## perovskite-type CaTiO3 in which tin replaces 2 of the titanium atoms in 8 formula units, single SQS, relaxed to zero stress
GGA-PBEsol results
remark: not checked against measurements
energy relative to 0.75 perovskite CaTiO3 + 0.25 perovskite CaSnO3: 34.2 meV per formula unit